DFT results

r2SCAN gives BaSr2Zn3 [P4/mmm] a real part of the dielectric function at 633 nm of -7.0 and an imaginary part of the dielectric function at 633 nm of 11.
r2SCAN+rVV10 predicts that HgSb2 [Cmcm] has a real part of the dielectric function at 633 nm of -5.7 and an imaginary part of the dielectric function at 633 nm of 35.
r2SCAN gives HfZrCuGe4 [Cmcm] a real part of the dielectric function at 633 nm of 3.0 and an imaginary part of the dielectric function at 633 nm of 28.
r2SCAN predicts that Mo12PtGe3 [Pmmm] has a real part of the dielectric function at 633 nm of -0.34 and an imaginary part of the dielectric function at 633 nm of 38.
r2SCAN gives ErCoGa5 [P4/mmm] a real part of the dielectric function at 633 nm of 7.9 and an imaginary part of the dielectric function at 633 nm of 23.
r2SCAN gives Y2RhIr3Ga4 [P-4m2] a real part of the dielectric function at 633 nm of -2.2 and an imaginary part of the dielectric function at 633 nm of 21.
r2SCAN predicts that Sc2NiGe3 [Cm] has a real part of the dielectric function at 633 nm of 1.6 and an imaginary part of the dielectric function at 633 nm of 23.
r2SCAN gives YNiIn4 [Cmcm] a real part of the dielectric function at 633 nm of -5.7 and an imaginary part of the dielectric function at 633 nm of 28.
r2SCAN gives Zr6RuSn2 [P-62m] a real part of the dielectric function at 633 nm of -0.17 and an imaginary part of the dielectric function at 633 nm of 20.
r2SCAN predicts that Cu4Al [I4/m] has a real part of the dielectric function at 633 nm of -14 and an imaginary part of the dielectric function at 633 nm of 2.6.
r2SCAN predicts that Sc4Ni3Rh [Pmmm] has a real part of the dielectric function at 633 nm of -2.3 and an imaginary part of the dielectric function at 633 nm of 7.4.
r2SCAN predicts that Ti5Rh4Ga [P4/mmm] has a real part of the dielectric function at 633 nm of 1.6 and an imaginary part of the dielectric function at 633 nm of 16.
r2SCAN gives HoGa3 [P63/mmc] a real part of the dielectric function at 633 nm of -14 and an imaginary part of the dielectric function at 633 nm of 33.
r2SCAN gives Ca3Pd7Ge4 [C2/m] a real part of the dielectric function at 633 nm of -4.7 and an imaginary part of the dielectric function at 633 nm of 16.
r2SCAN predicts that Sc2PdGe [Fm-3m] has a real part of the dielectric function at 633 nm of 2.1 and an imaginary part of the dielectric function at 633 nm of 9.7.
r2SCAN gives AgZn6Ga [Amm2] a real part of the dielectric function at 633 nm of -36 and an imaginary part of the dielectric function at 633 nm of 9.4.
r2SCAN gives Heusler Pd2ZrAl [Fm-3m] a real part of the dielectric function at 633 nm of 1.8 and an imaginary part of the dielectric function at 633 nm of 9.3.
r2SCAN gives Nb2MoGa2 [P4/mbm] a real part of the dielectric function at 633 nm of 7.8 and an imaginary part of the dielectric function at 633 nm of 25.
r2SCAN gives Rh2Se3 [P-31c] a real part of the dielectric function at 633 nm of 3.9 and an imaginary part of the dielectric function at 633 nm of 18.
r2SCAN predicts that Cu5AgAu4 [Pmmm] has a real part of the dielectric function at 633 nm of -9.9 and an imaginary part of the dielectric function at 633 nm of 6.7.
r2SCAN gives Sc5ZrIr6 [Immm] a real part of the dielectric function at 633 nm of -6.0 and an imaginary part of the dielectric function at 633 nm of 13.
r2SCAN gives CaYNi4 [F-43m] a real part of the dielectric function at 633 nm of -7.0 and an imaginary part of the dielectric function at 633 nm of 17.
r2SCAN gives Ni2Cu3Au4 [C2/m] a real part of the dielectric function at 633 nm of -11 and an imaginary part of the dielectric function at 633 nm of 19.
r2SCAN+rVV10 predicts that Ca3Zn2Bi4 [C2/m] has a real part of the dielectric function at 633 nm of 20 and an imaginary part of the dielectric function at 633 nm of 13.